First-principles data

Within DFT-PBE, a Li2ScBiS4(010) slab in No. 12 (3.8-Å-thick slab) is found to have a calculated E_gap of 2.86 eV. Within DFT-PBE, a hydrogen atom occupying an oxygen lattice site in CoNiO2 in No. 166 (1/14 substitution) is found to have an a of 2.906 Å, a lattice parameter c of 14.93 Å, an average distance from the impurity site to the 6 nearest atoms of 1.951 Å and a change in cell volume per atom of -1.818 %. Within DFT (LDA), a SnGeSiN4(010) slab in No. 11 (7.8-Å-thick slab) is found to have a surface energy γ of 2.14 J m-2. Within DFT-PBEsol, TaVO5 in No. 31 is found to have an E_form of -2.60 eV/atom. Within DFT-PBE, an aluminum atom occupying a silicon lattice site (next to 4 Ge) in SiGe in No. 6 (1/16 substitution) is found to have an a of 6.557 Å, a b of 3.940 Å, a lattice parameter c of 6.873 Å, an average distance from the impurity site to the 4 nearest atoms of 2.473 Å and a change in cell volume per atom of 0.626 %. CoNiSi4 in No. 59 was studied in DFT (LDA) (remark: doubtful: it includes the strain energy of another functional's geometry), where its E_form equals -0.57 eV/atom. a ZrSiC2(11-20) slab in No. 160 (8.2-Å-thick slab) was studied in DFT-r2SCAN, where its CBM depth below vacuum equals 2.78 eV. Within HSE06@PBE, a Mg2Zn4S3Te3(010) slab in No. 8 (18.5-Å-thick slab) is found to have a calculated E_gap of 2.17 eV.